Simulation summary

formula & system & method & remark & ⁷¹Ga QCC (C_Q) [MHz] & quadrupole asymmetry parameter η \\
\hline
InGaZnO₄ quenched into the amorphous state at 270 K ps⁻¹ & Ga atom (bonded to 4 O; 3.40 Å from the defect) at an O vacancy holding one H (charge +1; as H on metal; the missing O was bonded to 1 In and 3 Zn; nearest metals Zn at 1.9 Å, Zn at 2.3 Å, In at 2.6 Å, Zn at 2.9 Å and Ga at 3.2 Å) & r2SCAN & such values missed their lab check; a learned potential made the glass; includes a lasting rearrangement of the glass & 32.1 & 0.26 \\